| compound | system | functional | remark | result |
|---|---|---|---|---|
| C15 ZrZn₂ | Ta at the Zr position, substituted fraction x = 1/8 | PET-OMat-S (machine-learned potential) | - | substitutional energy 0.84 eV |
| W₄SeS₇ | neutral missing S atom (site 3 of 3) in a sheet, relative to the pure elements, supercell of 36 atoms | GGA-PBE | doubtful: it includes the strain energy of another functional's geometry | ΔEf 2.93 eV |